a stack of α-In2Se3-type In2S3 (fourfold side down), α-In2Se3-type In2S3 (fourfold side up) and α-In2Se3-type In2S3 (fourfold side down) (bottom to top) in AbBcA BcAaB AbBcA stacking, sites lettered from the bottom, anions in capitals by DFT-LDA (remark: not checked against measurements; the LDA lacks long-range dispersion) => interlayer binding energy per van der Waals gap 9.79 meV/Å^2
parallel bilayer of WSi2N4 sliding from AbBcBbA BcCaCcB to AbBcBbA CaAbAaC stacking, stacking sequence read from the bottom up, capital letters denote anions by optB86b-vdW (remark: not checked against measurements; sensitive to the choice of valence shells) => interlayer adhesion energy 27.27 meV/Å^2, interlayer slip barrier 11.82 meV per unit cell, interlayer sliding barrier per unit area 1.613 meV/Å^2, ideal interlayer shear strength 481 MPa
8-layer stack of BN in Ab Bc Ca Ab Bc Ca Ab Bc stacking, stacking sequence read from the bottom up, capital letters denote anions by DFT-LDA (remark: not checked against measurements; the LDA lacks long-range dispersion) => interlayer binding energy per van der Waals gap 10.26 meV/Å^2
van der Waals heterostructure of monolayer SnSe<sub>2</sub> on polar monolayer Ga<sub>2</sub>Se<sub>3</sub> (α-In<sub>2</sub>Se<sub>3</sub> structure), 1×1 top layer, 1×1 polar bottom layer strained to fit, its intrinsic dipole pointing to SnSe<sub>2</sub> above its fourfold side by rev-vdW-DF2 (remark: not checked against measurements; rough, as the gap is nearly or fully closed) => interlayer adhesion energy 17.40 meV/Å^2, interlayer gap Δz between the interfacial atomic planes 3.050 Å
5-layer WS<sub>2</sub> with AbA CaC AcA CbC BcB stacking, stacking sequence read from the bottom up, capital letters denote anions by r²SCAN+rVV10 (remark: not checked against measurements) => interlayer binding energy per van der Waals gap 22.52 meV/Å^2, Δφ (electrostatic potential in vacuum, above minus below) -1.0 mV, out-of-plane polarization P_2D (positive upward) -0.009 pC/m
5-layer stack of WSe2 in AbA CaC AbA BcB CbC stacking, stacking sequence read from the bottom up, capital letters denote anions by r²SCAN+rVV10 (remark: not checked against measurements) => interlayer binding energy per van der Waals gap 22.04 meV/Å^2, Δφ (electrostatic potential in vacuum, above minus below) -49.4 mV, out-of-plane polarization P_2D (positive upward) -0.437 pC/m
heterobilayer with GaSe-structured AlTe on top of polar α-In<sub>2</sub>Se<sub>3</sub>, 1×1 on 1×1 cells, the polar layer strained to fit, the polar layer's dipole towards GaSe-type AlTe, which lies on its fourfold side by r²SCAN+rVV10 (remark: not checked against measurements) => interlayer adhesion energy 14.72 meV/Å^2, interlayer gap Δz between the interfacial atomic planes 3.300 Å, voltage of the top-side vacuum with respect to the bottom-side vacuum 1.440 V, electron transfer from the polar layer to GaSe-type AlTe -2.59 ×10¹² cm⁻²
R-type 2L-MoS<sub>2</sub> in a sliding-induced stacking transition from AbA BcB to AbA CaC, anion sites in capitals, lowest plane first, at a biaxial strain of -1% by rev-vdW-DF2 (remark: not checked against measurements; sensitive to the choice of valence shells) => interlayer adhesion energy 22.61 meV/Å^2, interlayer slip barrier 15.57 meV per unit cell, interlayer sliding barrier per unit area 1.833 meV/Å^2, ideal interlayer shear strength 514 MPa
4-layer MoSe<sub>2</sub> nanosheet with AbA–BcB–AbA–BcB interlayer registry, stacking sequence read from the bottom up, capital letters denote anions by DFT-LDA (remark: not checked against measurements; the LDA lacks long-range dispersion) => interlayer binding energy per van der Waals gap 12.89 meV/Å^2
pair of identically oriented InSe monolayers undergoing interlayer slip from AbbA BccB to AbbA CaaC stacking, stacking sequence read from the bottom up, capital letters denote anions by rev-vdW-DF2 (remark: not checked against measurements; sensitive to the choice of valence shells) => interlayer adhesion energy 15.84 meV/Å^2, interlayer slip barrier 19.81 meV per unit cell, interlayer sliding barrier per unit area 1.405 meV/Å^2, ideal interlayer shear strength 302 MPa
bilayer of WSSe (S-W-Se from the bottom) on WSSe (Se-W-S from the bottom) sliding from AbA BcB to AbA CaC stacking, stacking sequence read from the bottom up, capital letters denote anions by rev-vdW-DF2 (remark: not checked against measurements; sensitive to the choice of valence shells) => interlayer adhesion energy 22.41 meV/Å^2, interlayer slip barrier 16.81 meV per unit cell, interlayer sliding barrier per unit area 1.857 meV/Å^2, ideal interlayer shear strength 504 MPa
a stack of MoSe2, WSe2 and MoSe2 (bottom to top) in AbA BcB CbC stacking, sites lettered from the bottom, anions in capitals, strained to a common lattice by DFT-LDA (remark: not checked against measurements; the LDA lacks long-range dispersion) => interlayer binding energy per van der Waals gap 13.04 meV/Å^2
a bilayer of H-WSTe (S-W-Te from the bottom) on MoSe2 sliding from AbA BaB to AbA CbC stacking, sites lettered from the bottom, anions in capitals, strained to a common lattice by optB86b-vdW (remark: not checked against measurements; sensitive to the choice of valence shells) => interlayer binding energy for AbA BaB stacking 24.85 meV/Å^2, energy barrier along the sliding pathway from the AbA BaB-stacked structure 19.58 meV per unit cell, interlayer sliding barrier per unit area starting from the AbA BaB configuration 2.054 meV/Å^2, interlayer sliding barrier starting from AbA CbC stacking 9.36 meV per unit cell, maximum interlayer shear stress τ<sub>max</sub> (from AbA BaB stacking) 470 MPa
parallel bilayer of HfS2 sliding from AbC AbC to AbC BcA stacking, stacking sequence read from the bottom up, capital letters denote anions by rev-vdW-DF2 (remark: not checked against measurements; sensitive to the choice of valence shells) => interlayer binding energy (in AbC AbC stacking) 19.09 meV/Å², sliding barrier (out of AbC AbC stacking) 29.06 meV per unit cell, sliding barrier per area (out of AbC AbC stacking) 2.565 meV/Å², sliding barrier (out of AbC BcA stacking) 2.90 meV per unit cell, peak interlayer shear stress (out of AbC AbC stacking) 482 MPa
a bilayer of WSSe (Se-W-S from the bottom) on MoSe2 sliding from AbA BaB to AbA CbC stacking, sites lettered from the bottom, anions in capitals, strained to a common lattice by optB86b-vdW (remark: not checked against measurements; sensitive to the choice of valence shells) => interlayer binding energy for AbA BaB stacking 25.34 meV/Å^2, energy barrier along the sliding pathway from the AbA BaB-stacked structure 28.90 meV per unit cell, interlayer sliding barrier per unit area starting from the AbA BaB configuration 3.142 meV/Å^2, interlayer sliding barrier starting from AbA CbC stacking 2.80 meV per unit cell, maximum interlayer shear stress τ<sub>max</sub> (from AbA BaB stacking) 644 MPa
bilayer of WSSe (S-W-Se from the bottom) on WSe2 sliding from AbA BcB to AbA CaC stacking, sites labeled bottom to top, uppercase for anions and lowercase for cations, strained to the same lattice parameter by DFT-LDA (remark: not checked against measurements; the LDA lacks long-range dispersion) => interlayer binding energy (in AbA BcB stacking) 13.22 meV/Å²
stack of α-In2Se3 (fourfold side down), α-In2Se3 (fourfold side down) and α-In2Se3 (fourfold side up) (bottom to top) in AbBcA CaAbC BaCcB stacking, stacking sequence read from the bottom up, capital letters denote anions by rev-vdW-DF2 (remark: not checked against measurements; rough, as the gap is nearly or fully closed) => interlayer binding energy per van der Waals gap 16.94 meV/Å^2, Δφ (electrostatic potential in vacuum, above minus below) -679.4 mV, out-of-plane polarization P_2D (positive upward) -6.016 pC/m
monolayer InSe on a polar monolayer of α-In2Se3-type Al2Te3, 1×1 on 1×1 cells, the polar layer strained to fit, the polar layer's dipole towards InSe, which lies on its fourfold side by rev-vdW-DF2 (remark: not checked against measurements; rough, as the gap is nearly or fully closed) => interlayer adhesion energy 16.63 meV/Å^2, interlayer gap Δz between the interfacial atomic planes 3.220 Å, voltage of the top-side vacuum with respect to the bottom-side vacuum 0.951 V
van der Waals heterostructure of monolayer ZrSe<sub>2</sub> on polar monolayer Ga<sub>2</sub>Se<sub>3</sub> (α-In<sub>2</sub>Se<sub>3</sub> structure), 1×1 on 1×1 unit cells, mismatch taken up by the polar layer, its dipole directed away from ZrSe<sub>2</sub>, which is on the side with sixfold coordination by rev-vdW-DF2 (remark: not checked against measurements) => interlayer adhesion energy 19.83 meV/Å^2, interlayer gap Δz between the interfacial atomic planes 3.000 Å
1L SnSe<sub>2</sub> sliding on 1L ZrSe<sub>2</sub> in parallel orientation from AbC-AbC to AbC-BcA stacking, sites labeled bottom to top, uppercase for anions and lowercase for cations, strained to the same lattice parameter by rev-vdW-DF2 (remark: not checked against measurements; sensitive to the choice of valence shells) => interlayer binding energy (in AbC AbC stacking) 19.47 meV/Å², sliding barrier (out of AbC AbC stacking) 29.54 meV per unit cell, sliding barrier per area (out of AbC AbC stacking) 2.358 meV/Å², sliding barrier (out of AbC BcA stacking) 5.65 meV per unit cell, peak interlayer shear stress (out of AbC AbC stacking) 435 MPa
bilayer of PtSSe (S-Pt-Se from the bottom) on H-MoTe2 sliding from AbA BaC to AbA CbA stacking, sites labeled bottom to top, uppercase for anions and lowercase for cations, strained to the same lattice parameter by rev-vdW-DF2 (remark: not checked against measurements; sensitive to the choice of valence shells) => interlayer binding energy (in AbA CbA stacking) 22.17 meV/Å², sliding barrier (out of AbA CbA stacking) 24.31 meV per unit cell, sliding barrier per area (out of AbA CbA stacking) 2.199 meV/Å², energy barrier along the sliding pathway from the AbA BaC-stacked structure 23.68 meV per unit cell, peak interlayer shear stress (out of AbA CbA stacking) 593 MPa
4-layer stack of H-MoTe2 in AbA BcB CaC AbA stacking, stacking sequence read from the bottom up, capital letters denote anions by r²SCAN+rVV10 (remark: not checked against measurements) => interlayer binding energy per van der Waals gap 21.58 meV/Å^2, Δφ (electrostatic potential in vacuum, above minus below) -157.6 mV, out-of-plane polarization P_2D (positive upward) -1.395 pC/m
parallel bilayer heterojunction with GaS beneath HfS<sub>2</sub> sliding into the AbbA CaB state from the AbbA BcA state, sites labeled bottom to top, uppercase for anions and lowercase for cations, strained to the same lattice parameter by DFT-LDA (remark: not checked against measurements; the LDA lacks long-range dispersion) => interlayer binding energy (in AbbA BcA stacking) 10.56 meV/Å²
antiparallel bilayer of PtS2 on GaS sliding from AbbA BaC to AbbA CbA stacking, sites labeled bottom to top, uppercase for anions and lowercase for cations, strained to the same lattice parameter by rev-vdW-DF2 (remark: not checked against measurements; sensitive to the choice of valence shells) => interlayer binding energy (in AbbA CbA stacking) 17.77 meV/Å², sliding barrier (out of AbbA CbA stacking) 21.63 meV per unit cell, sliding barrier per area (out of AbbA CbA stacking) 1.956 meV/Å², sliding barrier (out of AbbA BaC stacking) 12.31 meV per unit cell, peak interlayer shear stress (out of AbbA CbA stacking) 475 MPa